Simulation summary

1. aluminum (Fm-3m), cleavage through a sheet of Os on Al sites in the (111) plane, Os areal density 3.63 nm⁻², i.e. 1 per 4 in-plane primitive cells, uncharged cell, interlayer spacing 2.30 Å at the cut: DFT (r2SCAN) (remark: not checked against measurements) change in rigid work of separation per Os atom relative to the pure crystal 0.82 eV, maximum traction under rigid separation 17.6 GPa, change in peak cohesive stress (σ_max − σ_max,pure)/σ_max,pure 29.0 %